| Crystal | Space group | System | Functional | Remark | Result |
|---|---|---|---|---|---|
| TiRh<sub>7</sub> | Fm-3m, no. 225 | neutral Rh antisite on the Ti site (Rh<sub>Ti</sub>), 32-atom host supercell, Ti-rich regime | r²SCAN | doubtful | formation energy 3.37 eV |
| La<sub>6</sub>Co<sub>2</sub>Ni | P-31m, no. 162 | - | r²SCAN | - | DOS within ~0.2 eV of E<sub>F</sub> 0.991 states/eV per atom |